First-principles data

When PdPbS (Pca2_1) is calculated with r2SCAN, the density ρ is 9.194 g/cm^3, the average distance from each atom to its closest neighbor is 2.533 Å, the lattice parameter a is 6.339 Å, the lattice constant b is 6.194 Å, the lattice constant c is 6.360 Å and the average distance from the Pb site to its 4 nearest neighbors is 2.742 Å. We ran PBEsol on La4PtZn2Pd (Pmm2) and found that its near-Fermi-level density of states (DOS, window half-width ≈ 0.2 eV) is 1.021 states/eV per atom. When Ca2ZrSnO6 (Pmm2) (lattice parameters set to Pb2ZrSnO6 values) is calculated with HISS (remark: doubtful), the orientationally averaged effective hole mass (harmonic average) is 1.485 m0. When RbAu2As (Cmcm) is calculated with PBEsol, the theoretical Eg^dir is 1.005 eV.